| Crystal | System | Functional | Remark | Hf 4f7/2 relative binding energy (substrate line set to zero) [eV] |
|---|---|---|---|---|
| bare monoclinic HfO2(001) | surface Hf atom (bonded to 6 O, and to O of the adsorbate; 1.2 Å below the adsorbate-free surface's top heavy atom) beside intact adsorbed HCOOH, coverage 0.95 per nm² | HSE06 ΔSCF on r2SCAN+rVV10 geometries | its lab check passed, but had no case like this; the surface is metastable, as it has a lower form; at best metastable, as a reacted form is lower; a bond of the surface opens; less sure for a transition metal in a compound | 0.14 |